First-principles data

Cd3SSe2 (R3, No. 146), under biaxial strain of +2% in the (0001) plane
functional: GLLB-SC
electron band mass: 0.12 mₑ

cubic lanthanum oxide
functional: HSE06@PBE
calculated Eg^dir: 5.299 eV
experiment: La2O3 (C-form, Ia-3): optical gap = 5.6 eV (film, onset of strong absorption, UV absorption edge)